{"compound": "ordered In0.5Ga0.5As", "space_group": "P3m1, no. 156", "system": "biaxial ε_∥ = -1.5%, (0001) plane", "method": "GGA-PBE", "strain perpendicular to the (0001) plane [%]": 0.669}
{"compound": "η-Fe5Si3", "system": "biaxial ε_∥ = -1.2%, (0001) plane", "method": "GGA-PBEsol", "strain perpendicular to the (0001) plane [%]": 0.704}
{"compound": "NbSiC2", "space_group": "P3m1, no. 156", "system": "biaxial ε_∥ = +1%, (0001) plane", "method": "r²SCAN", "strain perpendicular to the (0001) plane [%]": -0.647}
{"compound": "Si3C", "space_group": "P3m1, no. 156", "system": "biaxial ε_∥ = +1.6%, (0001) plane", "method": "r²SCAN", "strain perpendicular to the (0001) plane [%]": -0.461}
{"compound": "In2Ga5P7", "space_group": "R3m, no. 160", "system": "biaxial ε_∥ = -0.75%, (0001) plane", "method": "GGA-PBE", "strain perpendicular to the (0001) plane [%]": 0.341}
{"compound": "LiNbO3-type magnesium metasilicate", "system": "biaxial ε_∥ = +1.2%, (0001) plane", "method": "GGA-PBE", "strain perpendicular to the (0001) plane [%]": -0.643}
{"compound": "ordered VS1.5Se0.5", "space_group": "P-6m2, no. 187", "system": "biaxial ε_∥ = +1.5%, (0001) plane", "method": "PBE+D3(BJ)", "strain perpendicular to the (0001) plane [%]": -0.697}
{"compound": "ZrMoN2", "space_group": "P-6m2", "system": "+1.5% biaxial strain in the (0001) plane", "method": "GGA-PBEsol", "strain perpendicular to the (0001) plane [%]": -0.823}